First-principles data

compound & symmetry & method & lattice constant a [Å] & lattice constant b [Å] & lattice constant c [Å] \\
\hline
Tm$_3$Fe$_2$Zn$_2$ & Pnma, No. 62 & DFT-PBE & 16.27 & 3.854 & 8.754 \\